[PBEsol on HSE06 geometries] monoclinic zirconium(IV) oxide, aluminum-hydrogen pair (Al(Zr)–Hᵢ), charge -1, spin 1/2, about C1 symmetry, nucleus: Zr with 7 O at 2.08 to 2.25 Å, 3.31 Å from the atom with the most spin (remark: hardly checked against measurements for such a metal; this charge is never the stable one; much of the isotropic part may be the PAW potential's error; the isotropic part is numerically unsure by about 3 MHz; the orbital term is left out, and may be large; the isotropic part lacks core polarization): ⁹¹Zr isotropic hyperfine coupling constant = 18.8 MHz